## Cr1 Ga4 Ti4 W1 (space group P4/m)
DFT (r2SCAN) results
density: 7.391 g/cm³
mean distance to the nearest neighbour: 2.557 Å
lattice constant a: 6.791 Å
lattice constant c: 3.440 Å
mean distance from Cr to its 4 nearest neighbours: 2.589 Å
mean distance from W to its 4 nearest neighbours: 2.747 Å

## Ag1 Al1 Cu2 Ni1 (space group Pm)
DFT (r2SCAN) results
density: 8.061 g/cm³
mean distance to the nearest neighbour: 2.552 Å
lattice constant a: 4.613 Å
lattice constant b: 2.721 Å
lattice constant c: 10.61 Å
β of the conventional cell: 97.20 °

## Co2 Rh6 Ru1 (space group Immm)
DFT-PBEsol results
density: 12.06 g/cm³
mean distance to the nearest neighbour: 2.595 Å
lattice constant a: 3.696 Å
lattice constant b: 7.890 Å
lattice constant c: 7.897 Å
mean distance from Rh to its 12 nearest neighbours: 2.627 Å

## Bi2 Pb1 Se3 Te1 (space group P2/m)
r²SCAN+rVV10 results
density: 7.663 g/cm³
mean distance to the nearest neighbour: 2.965 Å
lattice constant a: 7.362 Å
lattice constant b: 4.259 Å
lattice constant c: 13.94 Å
β of the conventional cell: 101.0 °

## YSc2H3I6 (space group Cm)
r²SCAN+D3(BJ) results
density: 5.286 g/cm³
mean distance to the nearest neighbour: 2.571 Å
lattice constant a: 6.689 Å
lattice constant b: 11.59 Å
lattice constant c: 7.963 Å
β of the conventional cell: 106.2 °

## Br3 I1 Pd1 Rb2 (space group Amm2)
hybrid DFT (HSE06) results
density: 3.742 g/cm³
mean distance to the nearest neighbour: 2.798 Å
lattice constant a: 4.689 Å
lattice constant b: 11.40 Å
lattice constant c: 10.69 Å
mean distance from Br to its nearest neighbour: 2.464 Å

## K2Na2PdPtAs4 (space group C2/m)
hybrid DFT (HSE06) results
density: 4.822 g/cm³
mean distance to the nearest neighbour: 2.755 Å
lattice constant a: 12.64 Å
lattice constant b: 6.503 Å
lattice constant c: 6.075 Å
β of the conventional cell: 90.47 °

## Ag10 S1 Se1 Te4 (space group C2)
DFT (r2SCAN) results
density: 6.839 g/cm³
mean distance to the nearest neighbour: 2.628 Å
lattice constant a: 4.610 Å
lattice constant b: 13.71 Å
lattice constant c: 13.06 Å
β of the conventional cell: 90.01 °